First-principles data

Formula	Case	Theory	Remark	Energy required to break the bond at T = 0 K [eV]
CH<sub>3</sub> + I channel of gas-phase CH<sub>3</sub>I dissociation	-	r2SCAN-D4//ωB97X-D3(BJ)	not checked against measurements	2.22
the gas-phase dissociation GeH(NH2)3 → Ge(NH2)3 + H	-	ωB97M-V//ωB97X-D3(BJ)	not checked against measurements	3.42
TaBr<sub>4</sub> + Cl channel of gas-phase TaClBr<sub>4</sub> dissociation	-	r2SCAN-D4//ωB97X-D3(BJ)	not checked against measurements	3.67
ZnCl(OH<sub>2</sub>) + Cl channel of gas-phase ZnCl<sub>2</sub>(OH<sub>2</sub>) dissociation	-	CCSD(T)//ωB97X-D3(BJ)	not checked against measurements	4.64
Pt(O<sub>2</sub>CH)(g) dissociating to Pt(g) and O<sub>2</sub>CH(g)	-	PBE0-D3(BJ)//ωB97X-D3(BJ)	not checked against measurements; a ground state's spin is unsure	2.92
gas-phase dissociation CuCp → Cu + Cp	-	ωB97M-V//ωB97X-D3(BJ)	not checked against measurements	2.38
FeBr + O channel of gas-phase FeOBr dissociation	-	B2GP-PLYP-D3(BJ)//ωB97X-D3(BJ)	not checked against measurements; a ground state's spin is unsure	4.67
gas-phase dissociation AlCl2(OiPr) → AlCl(OiPr) + Cl	-	B2GP-PLYP-D3(BJ)//ωB97X-D3(BJ)	not checked against measurements	4.97
gas-phase diatomic BrCl dissociating to Br + Cl	-	PBE0-D3(BJ)//ωB97X-D3(BJ)	not checked against measurements	2.24
ZrCl<sub>4</sub> + H<sub>2</sub>O dissociation channel of the isolated ZrCl<sub>4</sub>(OH<sub>2</sub>) molecule	-	ωB97M-V//ωB97X-D3(BJ)	not checked against measurements	0.64
gas-phase dissociation HNEt2 → CH3CH2NHCH2CH2 + H	parent molecule: diethylamine	PBE0-D3(BJ)//ωB97X-D3(BJ)	not checked against measurements	4.15
the gas-phase dissociation CoCl(NH2) → CoCl + NH2	-	r2SCAN-D4//ωB97X-D3(BJ)	not checked against measurements; an electronic state is unsure	3.40
the gas-phase dissociation GeMe3(dmae) → GeMe3 + dmae	dmae: 2-dimethylaminoethoxo	r2SCAN-D4//ωB97X-D3(BJ)	not checked against measurements	3.55
W(NH<sub>2</sub>)<sub>2</sub> + NH<sub>2</sub> dissociation channel of the isolated W(NH<sub>2</sub>)<sub>3</sub> molecule	-	r2SCAN-D4//ωB97X-D3(BJ)	not checked against measurements; a ground state's spin is unsure	4.03
the gas-phase dissociation BMe2(NHMe) → BMe(NHMe) + CH3	-	CCSD(T)//ωB97X-D3(BJ)	not checked against measurements	4.37
gas-phase dissociation SbH2Ph → SbHPh + H	-	PBE0-D3(BJ)//ωB97X-D3(BJ)	not checked against measurements	2.62
the gas-phase dissociation Ta(SiCl3)Cl4 → TaCl4 + SiCl3	-	r2SCAN-D4//ωB97X-D3(BJ)	not checked against measurements	1.86
SiHBr + F channel of gas-phase SiHFBr dissociation	-	ωB97M-V//ωB97X-D3(BJ)	not checked against measurements	4.95
the gas-phase dissociation CuCp(C2Me2) → CuCp + MeC≡CMe	C2Me2: 2-butyne	r2SCAN-D4//ωB97X-D3(BJ)	not checked against measurements	2.14
gas-phase dissociation SiH3(iPr) → SiH2(iPr) + H	-	B2GP-PLYP-D3(BJ)//ωB97X-D3(BJ)	not checked against measurements	3.84
the gas-phase dissociation EtNH2 → NH2CH2CH2 + H	parent molecule: ethylamine	r2SCAN-D4//ωB97X-D3(BJ)	not checked against measurements	4.08
the gas-phase dissociation SiMe2(OEt)2 → SiMe2(OEt) + OEt	-	r2SCAN-D4//ωB97X-D3(BJ)	not checked against measurements; a structure keeps a stray imaginary mode	4.81
ReO(NH<sub>2</sub>) + O channel of gas-phase ReO<sub>2</sub>(NH<sub>2</sub>) dissociation	-	PBE0-D3(BJ)//ωB97X-D3(BJ)	not checked against measurements	7.09
gas-phase dissociation AlMe2(Me-amd) → AlMe2 + Me-amd	Me-amd: N,N'-dimethylacetamidinato	PBE0-D3(BJ)//ωB97X-D3(BJ)	not checked against measurements	4.95
B(OH)<sub>2</sub> + Cl channel of gas-phase BCl(OH)<sub>2</sub> dissociation	-	ωB97M-V//ωB97X-D3(BJ)	not checked against measurements	5.29
SiCl(NH<sub>2</sub>)<sub>2</sub> + Cl channel of gas-phase SiCl<sub>2</sub>(NH<sub>2</sub>)<sub>2</sub> dissociation	-	ωB97M-V//ωB97X-D3(BJ)	not checked against measurements	5.04
SiH<sub>2</sub>(NCO) + H channel of gas-phase SiH<sub>3</sub>(NCO) dissociation	-	r2SCAN-D4//ωB97X-D3(BJ)	not checked against measurements	3.70
gas-phase dissociation MoCl4(NCMe) → MoCl3(NCMe) + Cl	NCMe: acetonitrile	PBE0-D3(BJ)//ωB97X-D3(BJ)	not checked against measurements	3.43
AsO + F channel of gas-phase AsOF dissociation	-	PBE0-D3(BJ)//ωB97X-D3(BJ)	not checked against measurements	4.73
gas-phase dissociation tBu-amd → (CH3)2CNC(CH3)NC(CH3)3 + CH3	parent molecule: the neutral radical of the N,N'-di-tert-butylacetamidinato ligand	B2GP-PLYP-D3(BJ)//ωB97X-D3(BJ)	not checked against measurements	0.51
gas-phase dissociation SnMe2(OH) → SnMe(OH) + CH3	-	PBE0-D3(BJ)//ωB97X-D3(BJ)	not checked against measurements	1.29
gas-phase diatomic RuCl dissociating to Ru + Cl	-	ωB97M-V//ωB97X-D3(BJ)	not checked against measurements; includes a large, rough spin-orbit shift; an atom's spin-orbit lowering may be too small	3.94